Calculated properties

Crystal  Space group  Theory  Remark  Highest Γ-point phonon frequency [1/cm]
Ti₆C₅  C2/m  r²SCAN  without LO-TO splitting  725
Ba₄SrTe₅  R3̄m  r2SCAN+rVV10  without LO-TO splitting  147
Rb₂CdO₂  Pbcn  r²SCAN  without LO-TO splitting  436
Nd₃GaO₆  Cmc2₁  r²SCAN  without LO-TO splitting  652
BaAu2VSe4  I222  r2SCAN+rVV10  without LO-TO splitting  336
ScInSe₂  R3̄m  r2SCAN+rVV10  without LO-TO splitting  275
SrCu₂(TeO₃)₂Cl₂  P2₁  r²SCAN  without LO-TO splitting  749
AgMn3O8  C2/m  r2SCAN+U  without LO-TO splitting  842
AgPdF₆  P1̄  r²SCAN  without LO-TO splitting  622
MgAl₂Se₄  I4̄  r2SCAN+rVV10  without LO-TO splitting  380
SrB₆  Pm3̄m  r²SCAN  without LO-TO splitting  1215
BaSb₂O₆  P3̄1m  r²SCAN  without LO-TO splitting  661
CaGd₂O₄  Fd3̄m  r²SCAN  without LO-TO splitting  542
BaHg₂O₂Cl₂  P4/mbm  r²SCAN  without LO-TO splitting  547
Ca(BF₄)₃  P6₃/m  r²SCAN  without LO-TO splitting  1024
tychite (Na₆Mg₂(CO₃)₄(SO₄))  -  r²SCAN  without LO-TO splitting  1558